DFT results

Compound  Symmetry  Functional  Result
trigonal SrSi4O9  P321  Boltzmann equation in r2SCAN  off-diagonal fraction κOD/κL at 300 K (BTE, r2SCAN) 17.09 %; mean relative phonon linewidth at 300 K (BTE, r2SCAN) 1.05 %
cubic ordered Mg0.25Zn0.75S  P-43m  Boltzmann equation in r2SCAN  off-diagonal fraction κOD/κL at 300 K (BTE, r2SCAN) 1.23 %; max/min LTC anisotropy at 300 K (DFT-r2SCAN + BTE) 1.00; minimum over directions of the lattice thermal conductivity κl at 300 K from r2SCAN Boltzmann transport 18.99 W/m-K; mean relative phonon linewidth at 300 K (BTE, r2SCAN) 1.35 %; κl,avg (300 K, phonon BTE, r2SCAN) 18.99 W/m-K; mean phonon thermal conductivity κph at 300 K and 20 nm grain size calculated with the r2SCAN functional 3.06 W/m-K
monoclinic Ni2V2O7  P2_1/c  Boltzmann equation in r2SCAN  off-diagonal fraction κOD/κL at 300 K (BTE, r2SCAN) 5.44 %; mean relative phonon linewidth at 300 K (BTE, r2SCAN) 1.41 %
cubic Ba2InSbO6  Fm-3m  Boltzmann equation in r2SCAN  off-diagonal fraction κOD/κL at 300 K (BTE, r2SCAN) 7.21 %; max/min LTC anisotropy at 300 K (DFT-r2SCAN + BTE) 1.00; minimum over directions of the lattice thermal conductivity κl at 300 K from r2SCAN Boltzmann transport 5.17 W/m-K; mean relative phonon linewidth at 300 K (BTE, r2SCAN) 2.61 %; κl,avg (300 K, phonon BTE, r2SCAN) 5.17 W/m-K
tetragonal ordered AlSb0.5P0.5  I-42d  Boltzmann equation in r2SCAN+rVV10  off-diagonal fraction κOD/κL at 300 K (BTE, r2SCAN) 0.46 %; max/min LTC anisotropy at 300 K (DFT-r2SCAN + BTE) 1.08; minimum over directions of the lattice thermal conductivity κl at 300 K from r2SCAN Boltzmann transport 30.23 W/m-K; mean relative phonon linewidth at 300 K (BTE, r2SCAN) 0.41 %; average lattice thermal conductivity at 300 K (r2SCAN+rVV10) 31.9 W/m-K
monoclinic LuPtF7  P2_1/c  Boltzmann equation in r2SCAN  off-diagonal fraction κOD/κL at 300 K (BTE, r2SCAN) 19.09 %; max/min LTC anisotropy at 300 K (DFT-r2SCAN + BTE) 1.13; minimum over directions of the lattice thermal conductivity κl at 300 K from r2SCAN Boltzmann transport 2.19 W/m-K; mean relative phonon linewidth at 300 K (BTE, r2SCAN) 2.58 %; average lattice thermal conductivity at 300 K (r2SCAN) 2.34 W/m-K
cubic In2Ge2O7  Fd-3m  Boltzmann equation in r2SCAN  off-diagonal fraction κOD/κL at 300 K (BTE, r2SCAN) 35.67 %; max/min LTC anisotropy at 300 K (DFT-r2SCAN + BTE) 1.00; minimum over directions of the lattice thermal conductivity κl at 300 K from r2SCAN Boltzmann transport 2.54 W/m-K; mean relative phonon linewidth at 300 K (BTE, r2SCAN) 5.60 %; κl,avg (300 K, phonon BTE, r2SCAN) 2.54 W/m-K
Al6Ge5  R-3c  Boltzmann equation in r2SCAN  off-diagonal fraction κOD/κL at 300 K (BTE, r2SCAN) 4.00 %; max/min LTC anisotropy at 300 K (DFT-r2SCAN + BTE) 1.13; minimum over directions of the lattice thermal conductivity κl at 300 K from r2SCAN Boltzmann transport 6.21 W/m-K; mean fractional phonon linewidth ⟨Γ/ω⟩ at T = 300 K from r²SCAN 1.9 %; κl,avg (300 K, phonon BTE, r2SCAN) 6.48 W/m-K